Calculated properties

[LDA on r2SCAN geometries] ZnTe (F-43m), antiphase boundary on (112), after sliding sideways from the ideal structure, mean of two inequivalent boundaries (remark: not checked against measurements; an electronic state is unsure): fault energy per unit area = 1318 mJ/m²